Calculated properties

Task: estimate the DFT-PBEsol result for FeTi2Te4 in No. 12 (remark: without LO-TO splitting).
Answer: highest optical phonon frequency at Γ 274 cm^-1

Task: estimate the DFT (r2SCAN) result for lead(IV) sulfide in No. 129 (remark: without LO-TO splitting).
Answer: highest optical phonon frequency at Γ 208 cm^-1

Task: estimate the MACE-MPA-0 (machine-learned potential) result for Ba3La6Fe2Co in No. 162 (remark: without LO-TO splitting).
Answer: highest optical phonon frequency at Γ 129 cm^-1

Task: estimate the EAM (force field) result for Fe3Pd3Ni2 in No. 47 (remark: without LO-TO splitting).
Answer: highest optical phonon frequency at Γ 254 cm^-1

Q: What does MACE-MPA-0 (machine-learned potential) give for Mn2FeMoO6 in No. 146 (remark: without LO-TO splitting)?
A: The highest optical phonon frequency at Γ is 557 cm^-1.

Q: What does SevenNet-0+D3(BJ) (machine-learned potential) give for Hf2ZrS4Se2 in P-3m1 (remark: without LO-TO splitting)?
A: The highest optical phonon frequency at Γ is 333 cm^-1.

Q: What does MACE-MPA-0+D3(BJ) (machine-learned potential) give for Ba2BiNbO6 in No. 87 (remark: without LO-TO splitting)?
A: The highest optical phonon frequency at Γ is 726 cm^-1.

Task: estimate the PET-OMat-S (machine-learned potential) result for Ge5Si3C6 in No. 8 (remark: without LO-TO splitting).
Answer: highest optical phonon frequency at Γ 896 cm^-1